Simulation summary

r²SCAN+rVV10, against HSE06's band edges gives interstitial H in Zn4GeTe5 (space group I-4) an energy of the defect's acceptor level (E_VBM = 0) of 0.53 eV, a deepest defect transition level, from the nearer of the VBM and CBM of 0.53 eV and a formation energy of interstitial H⁺ with the Fermi level at the valence band maximum of 1.31 eV.
r²SCAN, against HSE06's band edges predicts that an oxygen vacancy in ScAlO3 (space group P63cm) has an energy of the defect's acceptor level (E_VBM = 0) of 5.72 eV.
r²SCAN, against HSE06's band edges predicts that beryllium at the aluminum position in Cs3RbTlAl3S8 (space group C2) has an energy of the defect's acceptor level (E_VBM = 0) of 1.43 eV and a deepest defect transition level, from the nearer of the VBM and CBM of 1.43 eV.
r²SCAN+rVV10, against HSE06's band edges predicts that cadmium at the indium position in In2SCl4 (space group P-1) has an energy of the defect's acceptor level (E_VBM = 0) of 1.19 eV, a deepest defect transition level, from the nearer of the VBM and CBM of 1.19 eV, an acceptor-related emission peak energy of 1.46 eV and a classical capture barrier height in the configuration coordinate diagram of 0.59 eV.
r²SCAN+rVV10, against HSE06's band edges predicts that sodium at the magnesium position in Cs2Mg3Te4 (space group Ibam) has an energy of the defect's acceptor level (E_VBM = 0) of 0.82 eV, a deepest defect transition level, from the nearer of the VBM and CBM of 0.82 eV, a defect luminescence band maximum of 1.83 eV and a classical capture barrier height in the configuration coordinate diagram of 1.12 eV.
r²SCAN+rVV10, against HSE06's band edges gives boron at the silicon position in SiS2 (space group Ibam) (remark: relaxed again to an a axis 13% shorter than its try's) an energy of the defect's acceptor level (E_VBM = 0) of 1.47 eV and a deepest defect transition level, from the nearer of the VBM and CBM of 1.47 eV.
a hydrogen-like model (on r²SCAN's band mass) predicts that a potassium vacancy in KSnBr3 (space group Pnma) (remark: a hydrogen-like estimate) has an energy of the defect's acceptor level (E_VBM = 0) of 0.00 eV and a deepest defect transition level, from the nearer of the VBM and CBM of 0.00 eV.
r²SCAN, against HSE06's band edges predicts that hydrogen in an interstitial position in scheelite-type BaMoO4 (space group I41/a) has an energy of the defect's acceptor level (E_VBM = 0) of 4.28 eV and a ΔE_form(H_i, q = +1, EF = E_VBM) for a H2 gas reservoir of -2.08 eV.
a hydrogen-like model (on r²SCAN+rVV10's band mass) gives lithium at the beryllium position in antifluorite Be2C (remark: a hydrogen-like estimate) an energy of the defect's acceptor level (E_VBM = 0) of 0.05 eV and a deepest defect transition level, from the nearer of the VBM and CBM of 0.05 eV.
r²SCAN, against HSE06's band edges gives boron at the silicon position in SiPN3 (space group Cc) an energy of the defect's acceptor level (E_VBM = 0) of 1.31 eV and a deepest defect transition level, from the nearer of the VBM and CBM of 1.31 eV.
r²SCAN, against HSE06's band edges gives Ga on Sn's site in ZnBeSnSiN4 (space group Pc) an energy of the defect's acceptor level (E_VBM = 0) of 0.58 eV and a deepest defect transition level, from the nearer of the VBM and CBM of 0.58 eV.
r²SCAN, against HSE06's band edges predicts that beryllium at the aluminum position in NaAgAl2O4 (space group Pc) has an energy of the defect's acceptor level (E_VBM = 0) of 1.57 eV and a deepest defect transition level, from the nearer of the VBM and CBM of 1.57 eV.